DFT results

Formula	Space group	System	Functional	Remark	Result	observed
tetragonal Ba$_2$LaCu$_2$TaO$_8$	P4/mmm, No. 123	-	PBE	-	D(E) averaged from about 0.4 eV below to about 0.4 eV above E$_F$ 0.162 states/eV per atom	-
monoclinic NbMo$_3$S$_4$Se$_4$	Pm, No. 6	neutral missing sulfur atom (site 1 of 4), 24 atoms/cell	optB88-vdW	-	D(E) averaged from about 0.4 eV below to about 0.4 eV above E$_F$ 0.180 states/eV per atom	-
orthorhombic gold beryllium antimonide AuBeSb	Cmc2$_1$, No. 36	mercury replacing gold, site fraction 1/8	TPSS	-	D(E) averaged from about 0.4 eV below to about 0.4 eV above E$_F$ 0.218 states/eV per atom	-
tetragonal Nb-Co compound NbCo$_3$	P4/mmm, No. 123	platinum replacing cobalt (site 1 of 2), 16.7% Pt-doped, under -2% (001) epitaxial strain	r2SCAN	-	D(E) averaged from about 0.4 eV below to about 0.4 eV above E$_F$ 0.481 states/eV per atom; degree of spin polarisation around E$_F$ -53.78 %; total spin moment per cell 2.756 μB; highest spin moment of any atom 0.957 μB	-
L10 FeNi	P4/mmm	-	r2SCAN	-	D(E) averaged from about 0.4 eV below to about 0.4 eV above E$_F$ 0.605 states/eV per atom; degree of spin polarisation around E$_F$ -57.75 %; highest spin moment of any atom 2.922 μB	Fe0.5Ni0.5 (alloy, Fm-3m): ordered moment = 2.54 μB (single crystal, for Fe, 300 K, disordered, neutron scattering)
β-brass (CuZn)	-	-	MS2	-	D(E) averaged from about 0.4 eV below to about 0.4 eV above E$_F$ 0.240 states/eV per atom	-
Hf2TaW2C5	C2/m	-	rev-vdW-DF2	-	D(E) averaged from about 0.4 eV below to about 0.4 eV above E$_F$ 0.288 states/eV per atom	-
orthorhombic Hf$_2$Co$_3$GeSi$_3$	Amm2, No. 38	-	PBE	-	D(E) averaged from about 0.4 eV below to about 0.4 eV above E$_F$ 0.638 states/eV per atom	-
Heusler MnCo2Si	Fm-3m	Fe substituting for Co, 12.5% Fe	LDA	-	D(E) averaged from about 0.4 eV below to about 0.4 eV above E$_F$ 0.579 states/eV per atom; degree of spin polarisation around E$_F$ 36.76 %; total spin moment per cell 18.97 μB; highest spin moment of any atom 2.729 μB	-
tetragonal zirconium nitride Zr$_2$N	P4$_2$/mnm, No. 136	-	optB88-vdW	-	D(E) averaged from about 0.4 eV below to about 0.4 eV above E$_F$ 0.522 states/eV per atom	-
tetragonal Zn$_2$CdSb$_2$P$_4$	P$\bar{4}$2m, No. 111	-	r2SCAN	-	D(E) averaged from about 0.4 eV below to about 0.4 eV above E$_F$ 0.206 states/eV per atom	-
CdSnTe3	R3m	-	PBEsol	-	D(E) averaged from about 0.4 eV below to about 0.4 eV above E$_F$ 0.580 states/eV per atom	-
trigonal Sn$_2$Re$_2$AsS$_7$	P3m1, No. 156	two solute atoms near each other	LDA	-	D(E) averaged from about 0.4 eV below to about 0.4 eV above E$_F$ 0.326 states/eV per atom	-
trigonal W-Cr-Al compound WCrAl$_{10}$	P312, No. 149	germanium replacing aluminum (site 2 of 5), site fraction 1/30	r2SCAN	-	D(E) averaged from about 0.4 eV below to about 0.4 eV above E$_F$ 0.237 states/eV per atom	-
Fe2TeO6	P42/mnm	Se substituting for Te, 1 in 4	PBE+U	not the ground state	D(E) averaged from about 0.4 eV below to about 0.4 eV above E$_F$ 0.140 states/eV per atom; degree of spin polarisation around E$_F$ 52.08 %; total spin moment per cell 38.34 μB; highest spin moment of any atom 4.168 μB	-
trigonal Ru$_2$Pt$_5$Ge$_2$Si$_2$	P3m1, No. 156	-	PBEsol	-	D(E) averaged from about 0.4 eV below to about 0.4 eV above E$_F$ 0.492 states/eV per atom	-
InGaSbAs	R3m	-	LDA	-	D(E) averaged from about 0.4 eV below to about 0.4 eV above E$_F$ 0.104 states/eV per atom	-
HfTiSi4	F222	neutral C interstitial, 36-atom cell	PBE	-	D(E) averaged from about 0.4 eV below to about 0.4 eV above E$_F$ 0.294 states/eV per atom	-
hexagonal MoTaS$_2$Se$_2$	P$\bar{6}$m2, No. 187	neutral selenium-on-sulfur antisite, 24 atoms/cell	PBE	doubtful	D(E) averaged from about 0.4 eV below to about 0.4 eV above E$_F$ 0.374 states/eV per atom	-
TaWN2	Imm2	neutral W-on-Ta antisite, 32-atom cell	LDA	-	D(E) averaged from about 0.4 eV below to about 0.4 eV above E$_F$ 0.392 states/eV per atom	-
rock-salt SnAs	Fm-3m	Ge substituting for As, 1 in 16	PBE	-	D(E) averaged from about 0.4 eV below to about 0.4 eV above E$_F$ 0.391 states/eV per atom	-
tetragonal Re-Al compound Re$_2$Al	I4/mmm, No. 139	-	PBE	-	D(E) averaged from about 0.4 eV below to about 0.4 eV above E$_F$ 0.430 states/eV per atom	-
monoclinic La-Al compound La$_3$Al$_{11}$	C2/m, No. 12	tin replacing aluminum (12-fold site), site fraction 1/22	LDA	-	D(E) averaged from about 0.4 eV below to about 0.4 eV above E$_F$ 0.384 states/eV per atom	-
Co3Pt2Ni3	P4mm	-	r2SCAN	-	D(E) averaged from about 0.4 eV below to about 0.4 eV above E$_F$ 0.934 states/eV per atom; degree of spin polarisation around E$_F$ -68.29 %; highest spin moment of any atom 2.062 μB	-